Simulation summary

Formula; Symmetry; Case; Method; Remark; Result
BaMgAu2Zn intermetallic; -; (100) slab, slab thickness of about 9 Å; DFT-HSE06; -; electronic DOS in a window of about ±0.2 eV centered on the Fermi energy 0.482 states/eV per atom
tantalum tungsten molybdenum sulfide (TaWMo2S8); Pm, No. 6; neutral Mo on the S site (site 5 of 8), 24-site supercell; SOGGA11; -; electronic DOS in a window of about ±0.4 eV centered on the Fermi energy 0.292 states/eV per atom
Mn3Co; P4/mmm; Rh substituting for Co, 1 in 8; DFT-r2SCAN; doubtful: the cell may not be fully relaxed; "length of lattice vector a 2.979 Å; c-axis lattice parameter 5.835 Å; ⟨dNN⟩ (dopant site, 8-fold coordination) 2.558 Å; ΔV_atom/V_atom -0.970 %"
Sr3Pt4Zn4; I-42m; neutral Pt vacancy, 33-atom cell; DFT-r2SCAN; -; electronic DOS in a window of about ±0.4 eV centered on the Fermi energy 0.341 states/eV per atom
TlCrVI6; P312; -; TASK; -; "directionally averaged hole effective mass (harmonic mean) 2.090 m_0; largest atomic spin magnetic moment 3.631 μ_B"
SrFeO2Cl; C2/m; neutral H interstitial, 30-atom cell, from the pure elements; DFT-HSE06; "not the ground state; doubtful: it includes the strain energy of another functional's geometry"; energy of formation 0.28 eV
Rh3Zn2Al intermetallic; Cmmm, No. 65; -; DFT-PBEsol; -; mean atomic volume 13.1 Å³ per atom
ordered Hf0.8Ti0.2S2; P-3m1, No. 164; Sb dopant on a Ti site, 1 out of 4; r²SCAN+D3(BJ)-ATM; -; energy of substitution 3.69 eV
cesium silver fluoride (Cs2AgF5); P4/mmm, No. 123; neutral Ag monovacancy, 32-site supercell; DFT-r2SCAN; doubtful; net spin magnetisation per cell 3 μ_B
HfMn2Pt9; P4/mmm; -; PBEsol+DMFT; -; "largest screened d-shell local moment in the paramagnetic phase 3.999 μ_B; instantaneous d-shell moment (maximum over sites) 4.096 μ_B"
CoCu2Al; C2/m; (010) surface, 4.0 Å film; DFT-PBEsol; doubtful; "electronic DOS in a window of about ±0.2 eV centered on the Fermi energy 0.751 states/eV per atom; spin polarization around the Fermi energy -33.97 %; largest atomic spin magnetic moment 1.469 μ_B"
ordered Si0.5Ge2.5N4; Pm, No. 6; neutral Si on the Ge site (site 2 of 5), 28-atom supercell, referenced to the pure elements; DFT (LDA); doubtful: it includes the strain energy of another functional's geometry; energy of formation -2.41 eV